DFT results

Within r2SCAN+rVV10, monoclinic (NH4)2Cu(PO3F)2·2H2O (C2/m, monoclinic) is found to have a first-neighbor distance r(H–O) of 0.98 Å, a first-neighbor distance r(N–H) of 1.02 Å, a first-neighbor distance r(P–O) of 1.51 Å, a first-neighbor distance r(P–F) of 1.59 Å and a first-neighbor distance r(Cu–O) of 1.97 Å. triclinic CuGe12Si16P3 (P1, triclinic) was studied in r2SCAN, where its first-neighbor distance r(Ge–P) equals 2.35 Å and its first-neighbor distance r(Ge–Si) equals 2.37 Å. monoclinic CuMgPuSe3 (P21/m, monoclinic) was studied in r2SCAN, where its first-neighbor distance r(Cu–Se) equals 2.46 Å, its first-neighbor distance r(Mg–Se) equals 2.69 Å and its first-neighbor distance r(Pu–Se) equals 2.95 Å. trigonal SnSb2O6 (P-31m, trigonal) was studied in r2SCAN, where its first-neighbor distance r(Sb–O) equals 2.00 Å and its first-neighbor distance r(Sn–O) equals 2.52 Å. Within r2SCAN+rVV10, orthorhombic C5H2S4 (P212121, orthorhombic) is found to have a first-neighbor distance r(C–H) of 1.08 Å, a nearest-neighbour C–C distance of 1.37 Å and a first-neighbor distance r(C–S) of 1.64 Å. Within r2SCAN, NaMgRhF6 (P-31c) is found to have a first-neighbor distance r(Rh–F) of 1.99 Å, a first-neighbor distance r(Mg–F) of 2.00 Å and a first-neighbor distance r(Na–F) of 2.30 Å. Within r2SCAN, orthorhombic FeTeS (Pmn21, orthorhombic) is found to have a first-neighbor distance r(Fe–S) of 2.32 Å and a first-neighbor distance r(Fe–Te) of 2.48 Å. orthorhombic Dy2Co3Si5 (Ibam, orthorhombic) was studied in r2SCAN, where its first-neighbor distance r(Co–Si) equals 2.25 Å and its first-neighbor distance r(Dy–Si) equals 2.82 Å. orthorhombic La5PtIn2 (Pbam, orthorhombic) was studied in r2SCAN, where its first-neighbor distance r(La–Pt) equals 2.86 Å and its first-neighbor distance r(La–In) equals 3.36 Å. Within r2SCAN, orthorhombic Y4AsP2 (Cmcm, orthorhombic) is found to have a first-neighbor distance r(Y–P) of 2.72 Å and a first-neighbor distance r(Y–As) of 2.86 Å. hexagonal Mg2Ni3O8 (P63mc, hexagonal) was studied in r2SCAN+U, where its first-neighbor distance r(Ni–O) equals 1.84 Å and its first-neighbor distance r(Mg–O) equals 1.89 Å. Within r2SCAN, monoclinic KLiPbO3 (P21/m, monoclinic) is found to have a first-neighbor distance r(Li–O) of 1.90 Å, a first-neighbor distance r(Pb–O) of 2.11 Å and a first-neighbor distance r(K–O) of 2.78 Å. tetragonal MnCo2CuN (P4/mmm, tetragonal) was studied in r2SCAN, where its first-neighbor distance r(Co–N) equals 1.86 Å, its first-neighbor distance r(Mn–N) equals 1.95 Å and its first-neighbor distance r(Mn–Cu) equals 2.64 Å. monoclinic K2Mo2O7 (C2/m, monoclinic) was studied in r2SCAN, where its first-neighbor distance r(Mo–O) equals 1.74 Å and its first-neighbor distance r(K–O) equals 2.71 Å. KSn2VBr8 (P-1) was studied in r2SCAN+U+rVV10, where its first-neighbor distance r(V–Br) equals 2.52 Å, its first-neighbor distance r(Sn–Br) equals 2.75 Å and its first-neighbor distance r(K–Br) equals 3.26 Å. hexagonal Nb4AuGeC2 (P-6m2, hexagonal) was studied in r2SCAN, where its first-neighbor distance r(Nb–C) equals 2.18 Å, its first-neighbor distance r(Nb–Ge) equals 2.73 Å and its first-neighbor distance r(Nb–Au) equals 2.90 Å.